First-principles data

According to r2SCAN meta-GGA, the 121Sb Mössbauer spectrum of Ti4Sb2P (Pbam) has an isomer shift against InSb (Sb) of 1.47 mm/s, a quadrupole coupling (Sb) of -3.79 mm/s, a field gradient Vzz (Sb) of 8.64 ×10²¹ V/m² and a field gradient's asymmetry (Sb) of 0.91.